Crystal & Space group & Theory & Average nearest-neighbor distance at the 4-coordinate Co site [Å] \\
\hline
Co1 Fe3 N4 & Pc & DFT-PBEsol & 1.826 \\
Ni2CoAuSe8 & C2/m & DFT-r2SCAN & 2.372 \\
Co1 Li1 Na1 S2 & Cm & DFT-r2SCAN & 2.354 \\
Co1 I3 In1 & C2/m & r²SCAN+rVV10 & 2.581 \\